DFT results

[MS-PBEl] V6AlSn (Pm-3): formation enthalpy = -0.13 eV/atom